Calculated properties

vdW-DF3-opt2 run on SrPd2GeP (I4mm), point defect Pt_Pd, site fraction 1/10 finished: N(E) within ~0.4 eV of EF = 0.496 states/eV per atom
HSE06 run on CaAuAl2 (Cmcm), point defect Zn_Al, site fraction 1/16 finished: N(E) within ~0.4 eV of EF = 0.285 states/eV per atom